Simulation summary

Crystal, System, Functional, Remark, log10 of the gas-surface reaction rate in s⁻¹ per free site at a reactant gas pressure of 1 Torr and 300 °C, log10 of the gas-surface reaction rate in s⁻¹ per free site at a reactant gas pressure of 1 Torr and 400 °C, log10 of the gas-surface reaction rate in s⁻¹ per free site at a reactant gas pressure of 1 Torr and 500 °C, "log₁₀ of the first-order rate constant for reaction from the adsorbed state, in s⁻¹, at 300 °C", "log₁₀ of the first-order rate constant for reaction from the adsorbed state, in s⁻¹, at 400 °C", "log₁₀ of the first-order rate constant for reaction from the adsorbed state, in s⁻¹, at 500 °C"
"2×1-reconstructed Ge(001), otherwise H-terminated", "reaction PCl3(g) → PCl2* + Cl* (dissociative adsorption) at the two atoms of one dimer (bare Ge and bare Ge), 2.56 nm² cell", transition-state theory on rev-vdW-DF2//r²SCAN+rVV10, r2SCAN+rVV10 missed its lab check on barriers; a higher saddle may lie on the way, 1.8, 1.7, 1.7, 8.1, 8.8, 9.4